Q: What does DFT (PBEsol) give for Hf2Nb3C2N3 (space group C2/m)?
A: The D(E) averaged from about 0.2 eV below to about 0.2 eV above E_F is 0.379 states/eV per atom, the G_Hill is 171.0 GPa, the isotropic Young's modulus in the Voigt–Reuss–Hill (VRH) scheme is 428.8 GPa, the Poisson's ratio (Voigt–Reuss–Hill average) is 0.254, the polycrystalline longitudinal sound velocity is 7.044 km s⁻¹ and the S-wave velocity of the polycrystalline material is 4.047 km s⁻¹.

Q: What does hybrid DFT (HSE06) give for a (101) slab of copper aluminum selenide CuAl2Se4 (space group I-42m) (film 19.1 angstroms in thickness)?
A: The D(E) averaged from about 0.2 eV below to about 0.2 eV above E_F is 0.500 states/eV per atom.

Task: estimate the MS0 result for a (110) slab of Ru2AuAl3 intermetallic (space group P4/mmm) (film 10.9 angstroms in thickness).
Answer: D(E) averaged from about 0.2 eV below to about 0.2 eV above E_F 0.288 states/eV per atom

Task: estimate the hybrid DFT (HSE06) result for the (10-10) surface of Mn2Co3Ge (space group P-3m1) (10.4 Å film).
Answer: D(E) averaged from about 0.2 eV below to about 0.2 eV above E_F 0.243 states/eV per atom, spin polarization near the Fermi level 11.36 % and largest local spin magnetic moment μ_spin 4.052 Bohr magnetons

Q: What does hybrid DFT (HSE06) give for a (100) slab of KAu3Sn3 intermetallic (space group Pmmn) (film 11.6 angstroms in thickness)?
A: The D(E) averaged from about 0.2 eV below to about 0.2 eV above E_F is 0.311 states/eV per atom.

Q: What does DFT (PBEsol) give for the (10-10) surface of RhZn2Al6 (space group P-62m) (12.3 Å film)?
A: The D(E) averaged from about 0.2 eV below to about 0.2 eV above E_F is 0.383 states/eV per atom.

Task: estimate the r²SCAN+SOC result for Nb5Al intermetallic (space group Cmmm).
Answer: D(E) averaged from about 0.2 eV below to about 0.2 eV above E_F 0.859 states/eV per atom

Q: What does DFT (r2SCAN) give for the (001) surface of Hf2Ir (space group I4/mmm) (15.6 Å film)?
A: The D(E) averaged from about 0.2 eV below to about 0.2 eV above E_F is 0.706 states/eV per atom.

Task: estimate the r²SCAN+rVV10 result for a (010) slab of iron dinitride (space group Pnnm) (film 6.8 angstroms in thickness).
Answer: D(E) averaged from about 0.2 eV below to about 0.2 eV above E_F 0.402 states/eV per atom

Q: What does r²SCAN+SOC give for the (100) surface of BaZn2InSn (space group P4/nmm) (4.6 Å film)?
A: The D(E) averaged from about 0.2 eV below to about 0.2 eV above E_F is 0.562 states/eV per atom.

Task: estimate the mBEEF result for a (010) slab of Sc5HfZn6 intermetallic (space group Cmmm) (film 7.0 angstroms in thickness).
Answer: D(E) averaged from about 0.2 eV below to about 0.2 eV above E_F 0.988 states/eV per atom

Q: What does DFT (r2SCAN) give for Ti4TaRu3Al2 intermetallic (space group P4mm)?
A: The D(E) averaged from about 0.2 eV below to about 0.2 eV above E_F is 0.929 states/eV per atom.